Ca2CdBr6 in R-3 by rev-vdW-DF2 => formation energy -1.7 eV per atom
Ru2GaGe in P4/mmm by DFT (r2SCAN) => formation energy -0.3 eV per atom
Na3Sm2Er3Cl18 in Pm by r²SCAN+rVV10 => formation energy -2.5 eV per atom
Te in R-3m by r²SCAN+rVV10 => formation energy 0.1 eV per atom [experimental value: Te (amorphous): formation enthalpy 2.7 kcal/mol (298 K, relative to crystalline Te)]
TlBO3 in P6322 by r²SCAN+rVV10 => formation energy -1.7 eV per atom
ZrCoGa in P-62m by DFT (r2SCAN) => formation energy -0.5 eV per atom
Rh2VSn in Fm-3m by DFT (r2SCAN) => formation energy -0.4 eV per atom
KPbBiF6 in Cmcm by DFT (r2SCAN) => formation energy -2.7 eV per atom